Calculated properties

According to ωB97X-D3(BJ), gaseous SrI2⁻ (doublet, anion of: strontium diiodide) has a center-to-ligand Sr-I separation of 3.011 angstrom and a ∠I–Sr–I of 123 deg.